We ran r2SCAN on the (100) facet of orthorhombic ordered W0.5Mo0.5I2 in Cmc2_1, orthorhombic and found that its IP is 6.19 eV.
When the (111) facet of orthorhombic KAuH3 in Cmmm, orthorhombic is calculated with r2SCAN+rVV10, the IP is 4.03 eV.
We ran r2SCAN on the (100) facet of cubic Bi2CdSe4 in Fd-3m, cubic and found that its IP is 5.47 eV.
When the (001) facet of tetragonal HgZn2Te2I2 in P-4m2, tetragonal is calculated with r2SCAN+rVV10, the IP is 5.84 eV.
When the (1-10) facet of triclinic Cs4Sc2S5 in P-1, triclinic is calculated with r2SCAN, the IP is 4.09 eV.
When the (121) facet of tetragonal NiPtS2 in P4_2/m, tetragonal (no spin) is calculated with r2SCAN, the IP is 5.46 eV.
When the (101) facet of tetragonal NaLiTe in P4/nmm, tetragonal is calculated with r2SCAN+rVV10, the IP is 4.40 eV.
We ran r2SCAN+rVV10 on the (001) facet of orthorhombic HfSnS3 in Pnma, orthorhombic and found that its IP is 5.69 eV.
When the (010) facet of orthorhombic CsB2AsO6 in Pna2_1, orthorhombic is calculated with r2SCAN, the IP is 6.32 eV.
When the (11-20) facet of trigonal SiBCP in P3m1, trigonal is calculated with r2SCAN, the IP is 5.50 eV.
We ran r2SCAN on the (010) facet of monoclinic ordered Hf0.3Ti0.7O2 in P2_1/c, monoclinic and found that its IP is 7.78 eV.
When the (021) facet of monoclinic CdMnAlF7 in P2_1/m, monoclinic is calculated with r2SCAN+U, the IP is 6.75 eV.
When the (110) surface of CsTaW2N6 in I41/amd is calculated with r2SCAN, the IP is 4.58 eV.
We ran r2SCAN+rVV10 on the (010) facet of monoclinic sodium trioxovanadate(V) in Cc, monoclinic and found that its IP is 6.95 eV.
When the (110) facet of tetragonal vanadia in I4/mmm, tetragonal is calculated with r2SCAN+rVV10, the IP is 7.10 eV.
We ran r2SCAN on the (110) facet of tetragonal Li2SiN4S in I-4, tetragonal and found that its IP is 4.10 eV.
When the (100) facet of tetragonal lead nickel vanadate in I4_1cd, tetragonal is calculated with r2SCAN+U, the IP is 6.52 eV.
We ran r2SCAN on the (010) facet of orthorhombic CsNbB2O6 in Pmn2_1, orthorhombic and found that its IP is 6.22 eV.
When the (0001) surface of Pt2TiO6 in P-31m is calculated with r2SCAN+U, the IP is 6.83 eV.
When the (001) surface of P2S3 in P2/c is calculated with r2SCAN+rVV10, the IP is 6.17 eV.
When the (100) facet of monoclinic CaPrMgFeO6 in P2_1, monoclinic is calculated with r2SCAN (remark: 4f levels left out), the IP is 5.84 eV.
We ran r2SCAN on the (001) facet of orthorhombic Ba2Hg(BO3)2 in Pbca, orthorhombic and found that its IP is 4.92 eV.
When the (010) facet of orthorhombic AlSn2Ge2TaO12 in Cmm2, orthorhombic is calculated with r2SCAN, the IP is 7.50 eV.
When the (001) facet of triclinic K2NaAgAl4S8 in P-1, triclinic is calculated with r2SCAN+rVV10, the IP is 5.25 eV.
When the (01-12) facet of trigonal Nd4O5Se in P-3m1, trigonal is calculated with r2SCAN+rVV10 (remark: 4f levels left out), the IP is 4.49 eV.
When the (110) surface of LiBTe2 in I-42d is calculated with r2SCAN+rVV10, the IP is 5.15 eV.
When the (100) surface of Mg2SnTa2O9 in C2/c is calculated with r2SCAN, the IP is 5.26 eV.
We ran PBEsol on the (010) facet of monoclinic NaCaHgAlS4 in Pc, monoclinic and found that its IP is 5.19 eV.
We ran r2SCAN on the (100) facet of monoclinic CsTlZrTe2Se in P2_1/c, monoclinic and found that its IP is 4.36 eV.
When the (110) facet of tetragonal thallium indium selenide in I4/mcm, tetragonal is calculated with r2SCAN, the IP is 4.75 eV.
When the (010) facet of orthorhombic TiSn7O16 in Immm, orthorhombic is calculated with r2SCAN, the IP is 7.66 eV.
We ran r2SCAN on the (100) facet of monoclinic CuAsTeSe in P2_1/c, monoclinic and found that its IP is 4.82 eV.